DFT results

(001)-oriented polar orthorhombic Hf₀.₅Zr₀.₅O₂ (space group Pca2_1) between short-circuited tantalum-terminated TaN(111) electrodes, 8 cation planes across the film, ordered alloy, misfit taken up by straining the rock-salt TaN, abrupt single-domain approximation, P measured from cubic fluorite, 1/2 O inserted per terminal cation at the top interface, upward polarization by r²SCAN+rVV10 (remark: the same calculation in HSE06 missed its lab check; an electrode reconstructed) -> electron barrier Φe at the interface with negative bound polarization charge 1.02 eV, electron Schottky barrier height with polarization pointing toward the interface 1.09 eV, p-type SBH (polarization away from the interface) 3.61 eV, hole Schottky barrier height with polarization pointing toward the interface 3.53 eV
shorted thin-film capacitor of wurtzite-structured Al₀.₈₆Sc₀.₁₄N(0001) with N-terminated TaN(111) as top and bottom electrodes, 8 cation layers, ordered alloy whose minority cations form zigzag chains, rocksalt TaN pseudomorphic to the film, single ferroelectric domain, abrupt junctions by TASK on r²SCAN+rVV10 geometries (remark: the same calculation in HSE06 missed its lab check; an electrode reconstructed) -> electron barrier Φe at the interface with negative bound polarization charge 2.74 eV, electron Schottky barrier height with polarization pointing toward the interface 2.73 eV, p-type SBH (polarization away from the interface) 1.78 eV, hole Schottky barrier height with polarization pointing toward the interface 1.78 eV
short-circuited Rh(111)/Hf₀.₅Zr₀.₅O₂(111)/Rh(111) capacitor with the film in the ferroelectric Pca2_1 phase, 6 cation planes thick, ordered alloy, fcc Rh strained to fit the film, abrupt single-domain model, polarization counted from cubic fluorite, with 1 O added for each outermost cation at its top interface, polarized away from the top interface by r²SCAN+rVV10 (remark: the same calculation in HSE06 missed its lab check) -> electron barrier Φe at the interface with negative bound polarization charge 2.83 eV, electron Schottky barrier height with polarization pointing toward the interface 2.17 eV, p-type SBH (polarization away from the interface) 1.69 eV, hole Schottky barrier height with polarization pointing toward the interface 2.35 eV
wurtzite Al₀.₆₇Sc₀.₃₃N (0001) film on a Mo(110) bottom contact and under an Al(111) top contact, electrodes shorted, 8 cation planes thick, ordered alloy with zigzag chains of the rarer cation, bcc Mo and fcc Al strained to fit the film, abrupt single-domain model, polarized toward the top interface by HSE06 band edges on the r²SCAN+rVV10 line-up (remark: this method missed its lab check) -> electron barrier Φe at the interface with negative bound polarization charge 1.36 eV, electron Schottky barrier height with polarization pointing toward the interface 1.44 eV, p-type SBH (polarization away from the interface) 2.86 eV, hole Schottky barrier height with polarization pointing toward the interface 2.78 eV
polar Pca2_1 Hf₀.₅Zr₀.₅O₂(001) slab between the (110) faces of two tungsten electrodes shorted together, film of 8 cation layers, cation-ordered alloy, lattice-matched bcc W, sharp interfaces and one domain, cubic fluorite as the P = 0 reference, first metal plane of the top electrode made of Ti, P up, toward the top interface by TASK on r²SCAN+rVV10 geometries (remark: the same calculation in HSE06 missed its lab check; a band edge is near the Fermi level in r2SCAN+rVV10, so carriers may spill into the film; electrons in the film probably pin an interface's barrier) -> electron barrier Φe at the interface with negative bound polarization charge 1.65 eV, electron Schottky barrier height with polarization pointing toward the interface 0.29 eV, p-type SBH (polarization away from the interface) 3.67 eV, hole Schottky barrier height with polarization pointing toward the interface 5.02 eV
Mo(110)/w-Al₀.₆₇Sc₀.₃₃N(0001)/Mo(110) capacitor in short circuit, 8 cation planes thick, ordered alloy with zigzag chains of the rarer cation, bcc Mo strained to fit the film, single domain, with Mg in place of all the outermost cations at its top interface, polarized away from the top interface by PBEsol on r²SCAN+rVV10 geometries (remark: the same calculation in HSE06 missed its lab check) -> electron barrier Φe at the interface with negative bound polarization charge 1.33 eV, electron Schottky barrier height with polarization pointing toward the interface 1.05 eV, p-type SBH (polarization away from the interface) 1.38 eV, hole Schottky barrier height with polarization pointing toward the interface 1.65 eV
ZrO₂(100) thin-film capacitor (tetragonal P42/nmc phase, Ru(0001) electrodes, short-circuited), 8 cation planes thick, clamped to the polar phase's lattice, pseudocubic indices, fourfold axis in the plane along the polar phase's long axis, hcp Ru strained to fit the film, abrupt single-domain model by r²SCAN+rVV10 (remark: the same calculation in HSE06 missed its lab check; the electrode is strained by up to 5.5%; the film's middle turned polar) -> ΦBn averaged over both interfaces 1.53 eV, hole barrier height averaged over both interfaces 2.88 eV
a shorted capacitor of tetragonal (P4mm) PbZr0.5Ti0.5O3 (001) between Rh(001) electrodes, 16 cation planes thick, ending in (Zr,Ti)O2 below and PbO above, ordered alloy, fcc Rh strained to fit the film, single domain, polarized toward the top interface by LDA on r²SCAN+rVV10 geometries (remark: the same calculation in HSE06 missed its lab check; the electrode is strained by up to 6.0%) -> electron barrier Φe at the interface with negative bound polarization charge 1.20 eV, electron Schottky barrier height with polarization pointing toward the interface 0.98 eV, p-type SBH (polarization away from the interface) 1.15 eV, hole Schottky barrier height with polarization pointing toward the interface 1.36 eV
a shorted capacitor of wurtzite AlN (0001) on Pt(111) and under Ti-ended TiN(111), 8 cation planes thick, fcc Pt and rock-salt TiN strained to fit the film, abrupt single-domain model, polarized away from the top interface by r²SCAN+rVV10 (remark: the same calculation in HSE06 missed its lab check) -> electron barrier Φe at the interface with negative bound polarization charge 2.14 eV, electron Schottky barrier height with polarization pointing toward the interface 3.50 eV, p-type SBH (polarization away from the interface) 2.82 eV, hole Schottky barrier height with polarization pointing toward the interface 1.46 eV
(001)-oriented polar orthorhombic ZrO₂ (space group Pca2_1) between short-circuited titanium-terminated TiN(111) electrodes, 8 cation planes thick, rock-salt TiN strained to fit the film, abrupt single-domain model, polarization counted from cubic fluorite, with 1/2 O removed and 1/2 N added for each outermost cation at its top interface, polarized toward the top interface by PBEsol on r²SCAN+rVV10 geometries (remark: the same calculation in HSE06 missed its lab check; a band edge is near the Fermi level in r2SCAN+rVV10, so carriers may spill into the film; electrons in the film probably pin an interface's barrier) -> electron barrier Φe at the interface with negative bound polarization charge 0.72 eV, electron Schottky barrier height with polarization pointing toward the interface 0.20 eV, p-type SBH (polarization away from the interface) 3.15 eV, hole Schottky barrier height with polarization pointing toward the interface 3.67 eV
(001)-oriented polar orthorhombic Hf₀.₅Zr₀.₅O₂ (space group Pca2_1) between short-circuited titanium-terminated TiB₂(0001) electrodes, 8-cation-plane slab with ordered cations, TiB₂ in the AlB₂ structure epitaxially strained to the slab, atomically abrupt contacts, no domain walls, zero of polarization at cubic fluorite by PBEsol with a finer k-mesh on r²SCAN+rVV10 geometries (remark: the same calculation in HSE06 missed its lab check; a band edge is near the Fermi level in r2SCAN+rVV10, so carriers may spill into the film; electrons in the film probably pin an interface's barrier) -> electron Schottky barrier height with polarization pointing toward the interface 0.15 eV
(001)-oriented polar orthorhombic Hf₀.₅Zr₀.₅O₂ (space group Pca2_1) between short-circuited titanium-terminated TiN(111) electrodes, ordered-alloy film 8 cation planes thick, rock-salt TiN strained to match it, abrupt single-domain model, polarization from the cubic fluorite reference, top interface with Mo taking the metal sites of the electrode's first plane, P pointing toward the top interface by RPBE on r²SCAN+rVV10 geometries (remark: the same calculation in HSE06 missed its lab check) -> electron barrier Φe at the interface with negative bound polarization charge 0.86 eV, electron Schottky barrier height with polarization pointing toward the interface 1.77 eV, p-type SBH (polarization away from the interface) 3.31 eV, hole Schottky barrier height with polarization pointing toward the interface 2.40 eV
polar Pca2_1 Hf₀.₅Zr₀.₅O₂(001) slab between the (111) faces of two nickel electrodes shorted together, idealized single-domain stack with sharp interfaces, ordered alloy film of 8 cation planes, its in-plane lattice imposed on cubic close-packed Ni, polarization taken as the change from cubic fluorite by RPBE on r²SCAN+rVV10 geometries (remark: the same calculation in HSE06 missed its lab check) -> electron barrier Φe at the interface with negative bound polarization charge 1.64 eV, electron Schottky barrier height with polarization pointing toward the interface 2.32 eV, p-type SBH (polarization away from the interface) 2.53 eV, hole Schottky barrier height with polarization pointing toward the interface 1.84 eV
short-circuited capacitor of tetragonal P4mm BaTiO₃ (001) between a SrO-terminated SrRuO₃(001) bottom electrode and an Ag(001) top electrode, film 17 cation planes thick, TiO₂-terminated, cubic perovskite SrRuO₃ and fcc Ag both strained to fit the film, abrupt interfaces and a single domain, polarized downward, reached by spontaneous polarization reversal from up by RPBE on r²SCAN+rVV10 geometries (remark: the same calculation in HSE06 missed its lab check; sensitive to spin; carriers spilled into the film in r2SCAN+rVV10, so barriers and fields reflect a pinned band edge, not the interface) -> electron barrier Φe at the interface with negative bound polarization charge -0.03 eV, electron Schottky barrier height with polarization pointing toward the interface 0.04 eV, p-type SBH (polarization away from the interface) 1.95 eV, hole Schottky barrier height with polarization pointing toward the interface 1.87 eV
V(110)/w-Al₀.₇₅Sc₀.₂₅N(0001)/V(110) capacitor in short circuit, 8 cation planes thick, ordered alloy with zigzag chains of the minority cation, bcc V strained to the film, single domain by spin-polarized r²SCAN+rVV10 on geometries relaxed without spin (remark: the same calculation in HSE06 missed its lab check; the electrode is strained by up to 5.3%; an interface reacted) -> electron barrier Φe at the interface with negative bound polarization charge 1.15 eV, electron Schottky barrier height with polarization pointing toward the interface 1.74 eV, p-type SBH (polarization away from the interface) 3.02 eV, hole Schottky barrier height with polarization pointing toward the interface 2.43 eV
polar Pca2_1 HfO₂(001) slab between the (110) faces of two tungsten electrodes shorted together, 8 cation planes thick, bcc W strained to fit the film, abrupt single-domain model, polarization counted from cubic fluorite, with 1 O added for each outermost cation at its top interface, polarized away from the top interface by PBEsol on r²SCAN+rVV10 geometries (remark: the same calculation in HSE06 missed its lab check) -> electron barrier Φe at the interface with negative bound polarization charge 1.80 eV, electron Schottky barrier height with polarization pointing toward the interface 2.02 eV, p-type SBH (polarization away from the interface) 2.58 eV, hole Schottky barrier height with polarization pointing toward the interface 2.37 eV
wurtzite-structured AlN(0001) thin film with ruthenium (0001) top and bottom electrodes shorted together, 8 cation planes thick, hcp Ru strained to fit the film, abrupt single-domain model, with 1/3 N removed for each outermost cation at its top interface, polarized away from the top interface by LDA on r²SCAN+rVV10 geometries (remark: the same calculation in HSE06 missed its lab check) -> electron barrier Φe at the interface with negative bound polarization charge 2.01 eV, electron Schottky barrier height with polarization pointing toward the interface 2.77 eV, p-type SBH (polarization away from the interface) 2.33 eV, hole Schottky barrier height with polarization pointing toward the interface 1.57 eV
NbN/Hf₀.₅Zr₀.₅O₂/NbN capacitor (polar Pca2_1 (001) film, (110) electrodes, short-circuited), 8 cation layers, ordered alloy, rock-salt NbN strained to match the film, abrupt interfaces, single domain, polarization referenced to cubic fluorite by LDA on r²SCAN+rVV10 geometries (remark: the same calculation in HSE06 missed its lab check) -> electron Schottky barrier height with polarization pointing toward the interface 0.24 eV
a shorted capacitor of wurtzite Al0.67Sc0.33N (0001) between Ru(0001) electrodes, 8 cation planes thick, ordered alloy with zigzag chains of the rarer cation, hcp Ru strained to fit the film, abrupt single-domain model, with 2/3 N added for each outermost cation at its top interface, polarized toward the top interface by PBEsol with a finer k-mesh on r²SCAN+rVV10 geometries (remark: the same calculation in HSE06 missed its lab check) -> electron barrier Φe at the interface with negative bound polarization charge 1.15 eV, electron Schottky barrier height with polarization pointing toward the interface 1.80 eV, p-type SBH (polarization away from the interface) 1.69 eV, hole Schottky barrier height with polarization pointing toward the interface 1.05 eV
short-circuited metal-ferroelectric-metal capacitor of P4mm PbTiO₃(001) with RuO₂-terminated SrRuO₃(001) as the metal, 17 cation planes thick, PbO-terminated, cubic perovskite SrRuO₃ electrodes strained to the film, abrupt single-domain model, with Ca replacing all outermost cations at the top interface, P pointing away from the top interface by spin-polarized r²SCAN+rVV10 on geometries relaxed without spin (remark: the same calculation in HSE06 missed its lab check; sensitive to spin; a band edge is near the Fermi level in r2SCAN+rVV10, so carriers may spill into the film) -> electron barrier Φe at the interface with negative bound polarization charge 1.33 eV, electron Schottky barrier height with polarization pointing toward the interface 0.12 eV, p-type SBH (polarization away from the interface) 0.63 eV, hole Schottky barrier height with polarization pointing toward the interface 1.84 eV
shorted capacitor of wurtzite Al0.67Sc0.33N (0001) on Pt(111) and under Hf-ended HfN(111), 8 cation planes thick, ordered alloy with zigzag chains of the rarer cation, fcc Pt and rock-salt HfN strained to fit the film, abrupt single-domain model, polarized toward the top interface by PBEsol with a finer k-mesh on r²SCAN+rVV10 geometries (remark: the same calculation in HSE06 missed its lab check; a band edge may be pinned at the Fermi level) -> electron barrier Φe at the interface with negative bound polarization charge 1.35 eV, electron Schottky barrier height with polarization pointing toward the interface 0.20 eV, p-type SBH (polarization away from the interface) 1.14 eV, hole Schottky barrier height with polarization pointing toward the interface 2.29 eV
Pt(111)/w-AlN(0001)/Pt(111) capacitor in short circuit, 8 cation planes thick, fcc Pt strained to fit the film, abrupt single-domain model, with 1/3 N added for each outermost cation at its top interface, polarized away from the top interface by PBEsol with a finer k-mesh on r²SCAN+rVV10 geometries (remark: the same calculation in HSE06 missed its lab check; an electrode reconstructed) -> electron barrier Φe at the interface with negative bound polarization charge 2.13 eV, electron Schottky barrier height with polarization pointing toward the interface 3.01 eV, p-type SBH (polarization away from the interface) 2.12 eV, hole Schottky barrier height with polarization pointing toward the interface 1.24 eV
a shorted capacitor of polar (Pca21) Hf0.5Zr0.5O2 (001) on Ti-ended TiN(111) and under W(110), 8 cation planes thick, ordered alloy, rock-salt TiN and bcc W strained to fit the film, abrupt single-domain model, polarization counted from cubic fluorite, polarized away from the top interface by r²SCAN+rVV10 (remark: the same calculation in HSE06 missed its lab check; the film became distorted at an interface) -> electron Schottky barrier height with polarization pointing toward the interface 0.39 eV
a shorted capacitor of polar (Pca21) Hf0.5Zr0.5O2 (111) between Ir(111) electrodes, 6 cation planes thick, ordered alloy, fcc Ir strained to fit the film, abrupt single-domain model, polarization counted from cubic fluorite, with 1/2 O added and 1/2 H added for each outermost cation at its top interface, polarized away from the top interface by HSE06 band edges on the r²SCAN+rVV10 line-up (remark: this method missed its lab check) -> electron barrier Φe at the interface with negative bound polarization charge 3.01 eV, electron Schottky barrier height with polarization pointing toward the interface 2.76 eV, p-type SBH (polarization away from the interface) 2.74 eV, hole Schottky barrier height with polarization pointing toward the interface 3.00 eV